With ωB97X-D3(BJ), we obtain for the gas-phase ligand exchange InCl3 + Si(CH3)3(N(CH3)2) → In(N(CH3)2)Cl2 + SiCl(CH3)3 a distance between the In and Cl atoms of the reacting bond in the first reactant of 2.28 angstrom, a Mayer bond order of the first reactant's reacting indium–chlorine bond of 1.06, a net charge on the In atom in reactant 1 by Hirshfeld partitioning of 0.67 e, a d(Si–N) of the reacting bond in the second reactant of 1.74 angstrom, a Mayer bond order (MBO) of the reactive Si–N bond in the second reactant of 1.07 and a Hirshfeld charge of the silicon atom in the second reactant of 0.41 e.